Simulation summary

Compound, System, Functional, Remark, Harmonic frequency [cm⁻¹]
a-SiO2 (4.1 OH/nm²), "band of the antisymmetric Si-C stretch of CH3 bonded to Si (mixed with the rock of CH3 bonded to Si; skeletal bend at Si bonded to two C, N and O; one mode per cell) at the reacting site before the step O-H* + O-SiMe2(NMe2)* → (O)2SiMe2* + HNMe2 (earlier: SiMe2(NMe2)2 binds at O-H and loses NMe2 as HNMe2), 1.5 nm² surface cell", PBEsol, "such values missed their lab check in r2SCAN+rVV10; one small patch, and a learned potential made the glass", 790
H-terminated Si(100)-(2×1) (one H per dimer atom), "band of the bend of SiH bonded to Ru and three Si (the lower in wavenumber of 2 such; one mode per cell) at the reacting site after the step Si-H* + RuCp2 → Si-Ru(C5H5)* + CpH, 1.2 nm² surface cell", rev-vdW-DF2, the product may have lower forms, 587